DFT results

first transition state in the aqueous oxidation of the Ge-Si bond of GeH(SiH3)(OH)-SiH3 (a cluster model of SiGe) by H2O2 with HCl, 3 further explicit waters, etchant at 1 mol/L, its parts already together, multistep oxidation; at this point: Si-O forms and 2 H transfers | B3LYP-D4/C-PCM | Ge-Si distance (bond to the leaving group): 2.400 Å | magnitude of the imaginary frequency: 666 cm-1
TS2 (aqueous Ge–Si cleavage by NH₂O⁻, GeH₃-SiH₃ cluster model of SiGe), 3 further explicit waters, etchant at 1 mol/L, direct path with no adduct; at this point: H transfer | B3LYP-D4/C-PCM | Ge-Si distance (bond to the leaving group): 3.826 Å | magnitude of the imaginary frequency: 1373 cm-1
the second transition state in the aqueous oxidation of the Ge-Si bond of GeH(SiH3)(OH)-SiH3 (a cluster model of SiGe) by H2O2 with F⁻, 3 further explicit waters, etchant at 1 mol/L, its parts already together, multistep oxidation; at this point: 2 H transfers | B3LYP-D4/C-PCM | Ge-Si distance (bond to the leaving group): 2.406 Å | magnitude of the imaginary frequency: 404 cm-1